Simulation summary

We ran RPBE//r²SCAN+rVV10 on the reaction 1/2 Cl2(g) → Cl(surface) on Cl-covered Pt(111) at a coverage of 11.2 Cl atoms/nm², starting from the clean surface (0.80 nm² surface cell) (remark: r2SCAN+rVV10 missed its lab check; a rebuilt layer, which a real surface needn't reach; r2SCAN+rVV10's magnetism here may be an artefact) and found that its integral reaction energy at this coverage, averaged from zero coverage is -0.68 eV and its mean differential reaction energy over the coverage step from 7.5 per nm² to this coverage is -0.55 eV.
We ran DFT-HSE06 on a-InGaZnO4 with interstitial O (at a site where it rests at charge 0 as a peroxide ion, with O bonded to In at 2.22 Å, and O bonded to Ga at 1.92 Å, Ga at 2.08 Å, In at 2.39 Å, Fermi level at the conduction band minimum, against ½O2) (remark: a learned potential made the glass; not checked against measurements, and a related check on crystals missed; one site in one model; includes a lasting rearrangement of the glass) and found that its charged-state formation energy (q = -2) is -1.06 eV.
When a free-standing 0.59 nm thick (101) film of MoSi2 (I4/mmm) (6 atomic layers, both faces Si-terminated and cut 0.99 Å above the next Mo layer, with 7.4 F atoms/nm² adsorbed in an ordered layer on the top face, 300 K, current along [1-1-1]) is calculated with RPBE on rescaled r²SCAN geometries (remark: not checked against measurements), the ballistic Landauer conductance per width is 2.75 G₀/nm, the ballistic conductance per unit area is 0.356 ×10¹⁵ S/m², the conductance per unit cross section relative to bulk in the ballistic limit is 2.45, the conductivity ratio σ/σ_bulk assuming equal, constant relaxation times is 1.41 and the ballistic conductance relative to the clean film along the same crystal direction is 0.600.
We ran RPBE on r²SCAN+rVV10 geometries on K (single atom) / free-standing pristine 1L 1T-PtSe2 (remark: the same calculation in r2SCAN+rVV10 missed its lab check) and found that its binding strength at the deepest site, measured from the isolated atom (positive if bound) is 1.44 eV.
When a single Ru adatom on bare bixbyite In2O3(111) (with any surface reaction taken into account) is calculated with rev-vdW-DF2 (remark: the same calculation in r2SCAN+rVV10 missed its lab check; it reacts with the surface, and a lower structure may well be missing), the binding energy relative to the free atom (positive = bound) is 4.33 eV.
When the reaction Ba(OH)2(g) + e⁻ → Ba(OH)(g) + OH⁺(g) + 2e⁻ is calculated with CCSD(T)//ωB97X-D3(BJ) (remark: not checked against measurements), the thermochemical onset at 0 K is 17.43 eV.
We ran transition-state theory on optB88-vdW//r²SCAN+rVV10 on the reaction SiH2I2 → SiH2I* + I* at a full inhibitor layer of (dimethylamino)trimethylsilane (bound by SiMe3(NMe2) → SiC5H14N* + ½ H2; 2.0 per nm²), less one molecule per cell, on bare W(110) (1.48 nm² cell, gas at 10 Pa) (remark: not checked against measurements; an upper limit; with estimated vibrations) and found that its log10 of the reactive sticking coefficient at 400 °C is 0.0.
When the electron-induced fragmentation of gas-phase VH into H⁺, a neutral vanadium atom and 2 outgoing electrons is calculated with ωB97M-V//ωB97X-D3(BJ) (remark: not checked against measurements; a ground state's spin is unsure), the thermochemical onset at 0 K is 15.94 eV.
We ran r²SCAN+rVV10 on the band of the antisymmetric deformation of CH3 bonded to C (mixed with the scissor of CH2 bonded to two C; 2 modes per cell) at the reacting site after the step O-H* + Si(nPr)Cl3 → O-Si(nPr)Cl2* + HCl on (101)-oriented alpha-cristobalite SiO2 with 4.9 Q3 Si-OH surface sites per nm² (cell area 1.6 nm²) (remark: not checked against measurements; the product may have lower forms) and found that its IR intensity per cell with the field normal to the surface is 6.3 km/mol.
When gaseous ZnMe2(py)⁻ (doublet, anion of: dimethyl(pyridine)zinc) is calculated with ωB97X-D3(BJ), the centre-to-ligand Zn–C distance is 2.021 Å, the Zn–N distance is 2.019 Å, the θ_C-Zn-C is 137 deg and the angle subtended at Zn by C and N is 111 deg.
We ran HSE06-D3(BJ)//r²SCAN+rVV10 on the reaction O-H* + MoO2Cl2 → O-MoO2Cl* + HCl at a full inhibitor layer of dichlorodimethylsilane (bound by SiMe2Cl2 + H* → SiC2H6Cl* + HCl; 3.6 per nm²), less one molecule per cell, on a-Al2O3 slab with 7.2 surface OH per nm² (1.11 nm² supercell) (remark: not checked against measurements; one patch of a glass that a learned potential made; the slab has a lower form) and found that its transition-state level, with the zero of energy at the separated reactants is 0.54 eV, its transition-state energy relative to the adsorbed state is 1.37 eV, its energy change of reaction from isolated reactants to adsorbed products is 0.23 eV and its ΔE, separated reactants → separated products is -0.11 eV.
When a Ca atom occupying an Al lattice site (CaAl) in aluminum nitride (lowest-energy configuration for each charge state) is calculated with DFT-r2SCAN (remark: not checked against measurements), the relaxation volume in charge state 0 is 12.1 Å3, the dE_f/dε for biaxial strain in the (001) plane, tension positive, q = 0 is -274 meV/% and the strain derivative of the defect formation energy under uniaxial tension along [100], charge state 0 is -98 meV/%.
We ran harmonic transition-state theory on RPBE//rev-vdW-DF2 on *CH3NH2 → *CH2NH2 + *H on NiSi2(111) (Si-terminated) and found that its lg(k_fwd/s⁻¹) at 200 °C is -6.7, its lg(k_fwd/s⁻¹) at 300 °C is -3.2, its lg(k_fwd/s⁻¹) at 400 °C is -0.7, its log10 of the reverse reaction rate per site in s⁻¹ at unit coverages and 300 °C is -1.8 and its log10 of the reactive sticking probability at 300 °C is -16.1.
When gaseous IrMe(CO)3 (name: tricarbonyl(methyl)iridium) is calculated with PBE0-D3(BJ)//ωB97X-D3(BJ) (remark: not checked against measurements), the IP_vert is 8.55 eV, the adiabatic ionization potential is 8.47 eV, the VEA is 1.16 eV, the EA_adiab is 1.37 eV and the vertical electron detachment energy of the anion is 1.45 eV.
When gaseous Ga(NH3) (name: amminegallium) is calculated with CCSD(T)//ωB97X-D3(BJ) (remark: not checked against measurements), the IP_vert is 4.97 eV, the adiabatic ionization potential is 4.97 eV, the adiabatic electron affinity (anion is a weakly bound complex of fragments) is 0.12 eV and the VDE (fragmented anion, loosely held together) is 0.43 eV.
When the gas-phase dissociation SiCpF2 → SiCpF + F is calculated with PBE0-D3(BJ)//ωB97X-D3(BJ) (remark: not checked against measurements), the D_0 is 4.25 eV.
We ran DFT-r2SCAN on TaZn2 (P63/mmc) (at the r2SCAN equilibrium geometry) and found that its ρ₀λ product along a (constant mean free path approximation) is 31.6 ×10⁻¹⁶ Ω m², its (ρ₀λ)_c, constant mean free path is 21.2 ×10⁻¹⁶ Ω m² and its resistivity scaling figure of merit ρλ (constant-λ approximation, from orientation-averaged σ) is 27.2 ×10⁻¹⁶ Ω m².
We ran ωB97M-V/SMD//B3LYP-D4 with 12 explicit outer waters on [VO(C3H2O4)(OH)(H2O)2] in water (octahedral, singlet, ligand bound by 2 carboxyl O; ligand, in any protonation state: malonate) and found that its summed IAO partial charge of the outer waters is 0.14 e.
We ran RPBE on rescaled r²SCAN geometries on an isolated 0.32 nm thick (11-20) slab of palladium silicide (P-62m) (asymmetric slab of 5 atomic layers, Pd-terminated top surface cut 0.44 Å above the next Pd plane) (remark: this method missed its lab check on elements' work functions) and found that its average work function of the top and bottom surfaces is 4.53 eV.
When the O2 interstitial in amorphous Ga2O3 (cavity-adjacent position occupied in the 0 charge state by spin-triplet O2, both O atoms uncoordinated by metal) is calculated with DD-PBE0 (remark: a learned potential made the glass; not checked against measurements, and a related check on crystals missed; one site in one model), the Ec − ε(0/2-) is 1.62 eV, the Ec − ε(0/-) is 0.86 eV and the Ec − ε(-/2-) is 2.38 eV.
We ran transition-state theory on rev-vdW-DF2//r²SCAN+rVV10 on the reaction N-H* + AsH3 → N-AsH2* + H2 on non-crystalline Si3N4 with 4.3 surface NH2 and 4.3 surface NH per square nanometer (1.16 nm² supercell, gas pressure 10 Pa) (remark: this method missed its lab check on sticking probabilities; its edge-sharing tetrahedra may be unusually reactive; one patch of a glass that a learned potential made; the saddle covers only part of the step; the slab has a lower form) and found that its log10 of the rate constant from the adsorbed state in s⁻¹ at 250 °C is -9.1.
We ran r²SCAN+rVV10 on the reaction Ta(NMe2)5 → C10H29N5Ta* + H* (by C-H scission; Ta(NMe2)5 = pentakis(dimethylamido)tantalum) at a full inhibitor layer of acetylacetone (enol) (bound by Hacac → C5H7O2* + ½ H2; 2.7 per nm²) on bare Cu(111) (1.48 nm² cell) (remark: an unconfirmed saddle; the inhibitors move aside, over an unknown barrier) and found that its reacting C···H separation at the transition state is 1.94 Å, its reacting H···Cu separation at the transition state is 1.75 Å and its reacting C···Cu separation at the transition state is 3.17 Å.
When Ni on B's site in ZrB2 (P6/mmm) (rich limits set by the pure elements or spontaneous vacancies, ignoring other compounds) is calculated with RPBE on r²SCAN geometries (remark: not checked against measurements; may not be converged with the cell's size), the solution energy of Ni under Zr-rich conditions, relative to bulk Ni is 0.51 eV and the solution energy of Ni under B-rich conditions, relative to bulk Ni is 2.00 eV.
When the reaction CHOH* → COH* + H* on Al/Sc-terminated Al3Sc(111) is calculated with optB88-vdW//rev-vdW-DF2 (remark: the same calculation in rev-vdW-DF2 missed its lab check), the ETS − EIS, with the adsorbed reactant as initial state is 1.36 eV.